* TlCuRuCl6 in P21: r2SCAN+rVV10 DOS effective mass m_d* of the conduction band 7.6 m_e, 300 K effective density of conduction-band states N_C 5.2e+20 per cm³, CB1–CB2 separation within the CBM spin channel 0.00 eV, separation between the spin-up and spin-down conduction band minima 1.34 eV, hole mass 4.6 m_e, m_dh* 4.9 m_e
* TiBa2S4 in P2_1/m, #11: r2SCAN+rVV10 DOS effective mass m_d* of the conduction band 3.4 m_e, 300 K effective density of conduction-band states N_C 1.5e+20 per cm³, E_CB2 − E_CB1 0.11 eV, hole mass 1.6 m_e, m_dh* 3.4 m_e, 300 K effective density of valence-band states N_V 1.5e+20 per cm³
* CoMg2Br6 in P-31m, #162: r2SCAN+U+rVV10 DOS effective mass m_d* of the conduction band 7.4 m_e, 300 K effective density of conduction-band states N_C 5.1e+20 per cm³, CB1–CB2 separation within the CBM spin channel 0.53 eV, hole mass 7.8 m_e, m_dh* 17 m_e, 300 K effective density of valence-band states N_V 1.7e+21 per cm³
* PuLaRbBr6 in P-31c, #163: r2SCAN+rVV10 DOS effective mass m_d* of the conduction band 18 m_e, 300 K effective density of conduction-band states N_C 1.9e+21 per cm³, CB1–CB2 separation within the CBM spin channel 0.00 eV, separation between the spin-up and spin-down conduction band minima 0.12 eV, m_dh* 25 m_e, 300 K effective density of valence-band states N_V 3.2e+21 per cm³
* C3H8INO2 in P21/c: r2SCAN+rVV10 DOS effective mass m_d* of the conduction band 5.7 m_e, 300 K effective density of conduction-band states N_C 3.4e+20 per cm³, E_CB2 − E_CB1 0.00 eV, hole mass 8.9 m_e, m_dh* 11 m_e, 300 K effective density of valence-band states N_V 9.6e+20 per cm³
* TlCa2PuCl8 in P2/m: r2SCAN+rVV10 DOS effective mass m_d* of the conduction band 11 m_e, 300 K effective density of conduction-band states N_C 9.3e+20 per cm³, CB1–CB2 separation within the CBM spin channel 0.00 eV, separation between the spin-up and spin-down conduction band minima 1.62 eV, m_dh* 15 m_e, 300 K effective density of valence-band states N_V 1.5e+21 per cm³
* InS in R3m, #160: r2SCAN DOS effective mass m_d* of the conduction band 1.3 m_e, 300 K effective density of conduction-band states N_C 3.7e+19 per cm³, E_CB2 − E_CB1 1.37 eV, hole mass 0.45 m_e, m_dh* 2.1 m_e, 300 K effective density of valence-band states N_V 7.4e+19 per cm³
* C4H16B2N2 in P-1, #2: r2SCAN+rVV10 DOS effective mass m_d* of the conduction band 3.0 m_e, 300 K effective density of conduction-band states N_C 1.3e+20 per cm³, E_CB2 − E_CB1 0.10 eV, hole mass 1.3 m_e, m_dh* 1.5 m_e, 300 K effective density of valence-band states N_V 4.6e+19 per cm³
* Ta2Bi2CaO9 in C2/m, #12: r2SCAN DOS effective mass m_d* of the conduction band 1.0 m_e, 300 K effective density of conduction-band states N_C 2.7e+19 per cm³, E_CB2 − E_CB1 0.13 eV, hole mass 3.1 m_e, m_dh* 7.3 m_e, 300 K effective density of valence-band states N_V 4.9e+20 per cm³
* zircon-type PaSiO4: r2SCAN DOS effective mass m_d* of the conduction band 9.7 m_e, 300 K effective density of conduction-band states N_C 7.6e+20 per cm³, CB1–CB2 separation within the CBM spin channel 0.08 eV, hole mass 17 m_e, m_dh* 13 m_e, 300 K effective density of valence-band states N_V 1.2e+21 per cm³
* TiFeMgO4 in P4_122, #91: r2SCAN+U DOS effective mass m_d* of the conduction band 8.8 m_e, 300 K effective density of conduction-band states N_C 6.5e+20 per cm³, CB1–CB2 separation within the CBM spin channel 0.00 eV, hole mass 23 m_e, m_dh* 17 m_e, 300 K effective density of valence-band states N_V 1.8e+21 per cm³
* FeOF in P2_1, #4: r2SCAN+U DOS effective mass m_d* of the conduction band 11 m_e, 300 K effective density of conduction-band states N_C 9.4e+20 per cm³, CB1–CB2 separation within the CBM spin channel 0.02 eV, hole mass 2.4 m_e, m_dh* 3.3 m_e, 300 K effective density of valence-band states N_V 1.5e+20 per cm³
* Pu2TlRb3Se6 in C2/m, #12: r2SCAN+rVV10 DOS effective mass m_d* of the conduction band 8.8 m_e, 300 K effective density of conduction-band states N_C 6.6e+20 per cm³, CB1–CB2 separation within the CBM spin channel 0.00 eV, separation between the spin-up and spin-down conduction band minima 1.50 eV, hole mass 2.2 m_e, m_dh* 2.6 m_e
* Mn4La2Ra2O11 in Cmmm, #65: r2SCAN+U DOS effective mass m_d* of the conduction band 1.3 m_e, 300 K effective density of conduction-band states N_C 3.9e+19 per cm³, CB1–CB2 separation within the CBM spin channel 0.22 eV, hole mass 0.84 m_e, m_dh* 5.0 m_e, 300 K effective density of valence-band states N_V 2.8e+20 per cm³
* C16H18OS in P-1, #2: r2SCAN+rVV10 DOS effective mass m_d* of the conduction band 9.3 m_e, 300 K effective density of conduction-band states N_C 7.1e+20 per cm³, E_CB2 − E_CB1 0.00 eV, hole mass 6.2 m_e, m_dh* 5.0 m_e, 300 K effective density of valence-band states N_V 2.8e+20 per cm³
* SrRuIrO6 in P312: r2SCAN DOS effective mass m_d* of the conduction band 5.0 m_e, 300 K effective density of conduction-band states N_C 2.8e+20 per cm³, CB1–CB2 separation within the CBM spin channel 0.00 eV, hole mass 21 m_e, m_dh* 21 m_e, 300 K effective density of valence-band states N_V 2.4e+21 per cm³